Computed values

a-InGaZnO (In:Ga:Zn = 1:2:1), Ga atom (bonded to 4 O; 4.00 Å from the defect) at an O vacancy (charge 0; the missing O was bonded to 3 Ga; nearest metals Ga at 1.5 Å, Ga at 1.7 Å, Ga at 2.6 Å, Ga at 3.4 Å and Zn at 3.4 Å) by r2SCAN (remark: such values missed their lab check; a learned potential made the glass) => NQCC C_Q for Ga-71 -18.1 MHz, asymmetry parameter η of the electric field gradient tensor 0.62
a-InGaZnO (In:Ga:Zn = 2:2:1), Ga atom (bonded to 4 O at 1.85 to 1.88 Å), quenched structure 2, no defects by r2SCAN (remark: such values missed their lab check; a learned potential made the glass) => NQCC C_Q for Ga-71 15.4 MHz, asymmetry parameter η of the electric field gradient tensor 0.51
amorphous InGaZnO4, Ga atom (bonded to 4 O; 3.39 Å from the defect) at an O vacancy (charge +2; the missing O was bonded to 2 In and 1 Ga; nearest metals In at 2.3 Å, In at 2.5 Å, Ga at 3.0 Å, In at 3.2 Å and Ga at 3.4 Å) by r2SCAN (remark: such values missed their lab check; a learned potential made the glass) => NQCC C_Q for Ga-71 -17.4 MHz, asymmetry parameter η of the electric field gradient tensor 0.43
a-InGaZnO (In:Ga:Zn = 1:3:2), Ga atom (bonded to 5 O; 3.05 Å from the defect) at interstitial H (charge -1; as a hydroxyl; nearest metals Zn at 2.4 Å, In at 2.7 Å, In at 2.8 Å, Ga at 2.8 Å and Ga at 3.0 Å) by LAK on r2SCAN geometries (remark: such values missed their lab check; a learned potential made the glass; it may ionize in a larger cell; metals trap two of the electrons, and in HSE06 such forms are almost never as stable as charge +1) => NQCC C_Q for Ga-71 19.2 MHz
amorphous InGaO_x (In/Ga = 1/1), Ga atom (with a share of the trapped electrons; neighbours O at 1.84, 1.94, 2.04 and 2.12 Å; nearest metal In at 2.76 Å; 1.73 Å from the defect) at an O vacancy (charge 0; the missing O was bonded to 3 In and 1 Ga; nearest metals Ga at 1.7 Å, In at 2.0 Å, In at 2.5 Å, In at 2.7 Å and In at 3.2 Å) by r2SCAN (remark: such values missed their lab check; a learned potential made the glass; it may ionize in a larger cell) => NQCC C_Q for Ga-71 12.7 MHz, asymmetry parameter η of the electric field gradient tensor 0.30
amorphous Ga2O3, Ga atom (bonded to 4 O; 2.63 Å from the defect) at an O vacancy holding two H (charge +2; as one H on metal and a hydroxyl; the missing O was bonded to 4 Ga; nearest metals Ga at 1.8 Å, Ga at 2.1 Å, Ga at 2.2 Å, Ga at 2.4 Å and Ga at 3.3 Å) by HSE06 on r2SCAN geometries (remark: such values missed their lab check; a learned potential made the glass) => NQCC C_Q for Ga-71 39.7 MHz
amorphous InGaO_x (In/Ga = 1/5), Ga atom (bonded to 4 O at 1.82 to 1.89 Å), quenched structure 1, no defects by r2SCAN (remark: such values missed their lab check; a learned potential made the glass) => NQCC C_Q for Ga-71 -15.1 MHz, asymmetry parameter η of the electric field gradient tensor 0.89
amorphous GaZnO_x (Ga/Zn = 5/1), Ga atom (bonded to 4 O; 3.61 Å from the defect) at an O vacancy (charge 0; the missing O was bonded to 2 Ga and 2 Zn; nearest metals Ga at 1.5 Å, Ga at 1.7 Å, Zn at 2.5 Å, Zn at 2.6 Å and Ga at 3.3 Å) by HSE06 on r2SCAN geometries (remark: such values missed their lab check; a learned potential made the glass) => NQCC C_Q for Ga-71 9.5 MHz
a-InGaZnO (In:Ga:Zn = 2:1:1), Ga atom (bonded to 4 O at 1.82 to 1.91 Å) (the lower in coupling of 2 such), quenched structure 1, no defects by r2SCAN with semicore states (remark: such values missed their lab check; a learned potential made the glass) => NQCC C_Q for Ga-71 21.5 MHz
amorphous GaZnO_x (Ga/Zn = 1/1), Ga atom (bonded to 5 O at 1.85 to 1.97 Å), quenched structure 2, no defects by r2SCAN (remark: such values missed their lab check; a learned potential made the glass) => NQCC C_Q for Ga-71 23.3 MHz, asymmetry parameter η of the electric field gradient tensor 0.20
a-InGaZnO (In:Ga:Zn = 3:1:2), Ga atom (bonded to 5 O; to 4 O without the defect; 3.42 Å from the defect) at an O vacancy (charge 0; the missing O was bonded to 2 In, 1 Ga and 1 Zn; nearest metals In at 1.5 Å, In at 1.7 Å, Ga at 2.3 Å, Zn at 2.9 Å and Ga at 3.4 Å) by LAK on r2SCAN geometries (remark: such values missed their lab check; a learned potential made the glass; includes a lasting rearrangement of the glass) => NQCC C_Q for Ga-71 17.9 MHz
amorphous GaZnO_x (Ga/Zn = 2/1), Ga atom (bonded to 4 O at 1.83 to 1.87 Å), quenched structure 2, no defects by HSE06 on r2SCAN geometries (remark: such values missed their lab check; a learned potential made the glass) => NQCC C_Q for Ga-71 16.6 MHz
amorphous InGaO_x (In/Ga = 3/1), Ga atom (bonded to 4 O; 3.21 Å from the defect) at interstitial H (charge -1; as H on metal; nearest metals Ga at 1.5 Å, Ga at 3.0 Å, In at 3.0 Å, Ga at 3.1 Å and Ga at 3.2 Å) by r2SCAN (remark: such values missed their lab check; a learned potential made the glass; usually not the lowest form at this charge) => NQCC C_Q for Ga-71 19.0 MHz, asymmetry parameter η of the electric field gradient tensor 0.64
amorphous In-Ga-Zn oxide (In:Ga:Zn = 1:3:6), Ga atom (bonded to 4 O; 3.13 Å from the defect) at interstitial H (charge -1; as H on metal; nearest metals Ga at 1.6 Å, In at 2.4 Å, Zn at 2.9 Å, Ga at 2.9 Å and Ga at 3.0 Å) by LAK on r2SCAN geometries (remark: such values missed their lab check; a learned potential made the glass; usually not the lowest form at this charge) => NQCC C_Q for Ga-71 22.5 MHz